DFT results

At the transition-state theory on optB88-vdW//r2SCAN+rVV10 (no better than guessing on published processes) level, the initial uptake of tricarbonyl(trimethylenemethane)ruthenium after the inhibitor benzotriazole (100 Pa; a layer with a one-molecule gap in each cell wherever it stays) on uncovered TiN(100) vs. amorphous Si$_{3}$N$_{4}$ functionalized with NH$_{2}$ at 4.3/nm² and NH at 4.3/nm² (under 10 Pa of precursor) (remark: r2SCAN+rVV10 missed its lab check on sticking probabilities; first steps on ideal surfaces, not a film's selectivity; one patch of a glass that a learned potential made; the limits are for a further step that takes 1 s or no time; the slab has a lower form; this approach missed its lab check on selectivity; uptake on Si3N4 is rough; uptake on TiN(100) is rough) shows a lower-bound estimate of the decadic logarithm of the uptake-rate ratio of TiN(100) to Si$_{3}$N$_{4}$ at 150 °C of -27.7, a lower-bound estimate of the decadic logarithm of the uptake-rate ratio of TiN(100) to Si$_{3}$N$_{4}$ at 250 °C of -23.2, a lower-bound estimate of the decadic logarithm of the uptake-rate ratio of TiN(100) to Si$_{3}$N$_{4}$ at 350 °C of -21.4, an upper limit of log10 of the uptake rate on TiN(100) over that on Si$_{3}$N$_{4}$ at 150 °C of -22.8, an upper limit of log10 of the uptake rate on TiN(100) over that on Si$_{3}$N$_{4}$ at 250 °C of -19.3 and an upper limit of log10 of the uptake rate on TiN(100) over that on Si$_{3}$N$_{4}$ at 350 °C of -16.2.